First-principles data

Formula, Case, Method, "Highest occupied level of the slab (after the step, with any gaseous product gone, relative to vacuum) [eV]", "Lowest unoccupied level of the slab (after the step, with any gaseous product gone, relative to vacuum) [eV]", "Change in the cell's outward dipole (after the step, with any gaseous product gone, from the surface before the step) [e Å]"
(101) face of α-cristobalite (SiO2) bearing 4.9 single silanols (≡Si–OH) per square nanometre, "reaction O-SiHMe2* + H2O → O-SiMe2(OH)* + H2 (co-reactant's ligand exchange; following O-H* + SiH2Me2 → O-SiHMe2* + H2; the grafted Si is bonded to one O of the surface), 1.63 nm² supercell", r2SCAN+rVV10, -7.53, -1.38, 0.04